crystal & case & theory & remark & result \\
\hline
O$_{2}$(ads) on Ir(211) & - & rev-vdW-DF2 & - & smallest bond length between O of the adsorbate and Ir of the surface 1.93 Å; intramolecular O–O bond length of the adsorbed species 1.44 Å \\
interstitial O in amorphous InGaZnO4 & at a site where it rests at charge 0 as a peroxide ion, with O bonded to Ga at 2.00 Å, Zn at 2.28 Å, and O bonded to Ga at 1.93 Å, Zn at 2.14 Å, In at 2.43 Å & DD-PBE0 & a learned potential made the glass; not checked against measurements, and a related check on crystals missed; one site in one model; includes a lasting rearrangement of the glass & (0/−2) CTL below the CBM 1.23 eV; (0/−2) CTL above the VBM 2.07 eV \\